Crystal	Symmetry	System	Theory	Result
Sn3Si6C	Imm2, orthorhombic	+3% biaxial strain in the (001) plane	HSE12s	cell volume per atom 22.3 Å3/atom
potassium strontium tin telluride K2SrSnTe4	I-42m, tetragonal	+1.5% uniaxial strain along [100], other dimensions held	PBEsol	E(ε) − E(0) 0.757 meV per atom; σ (uniaxial, tension positive) 0.453 GPa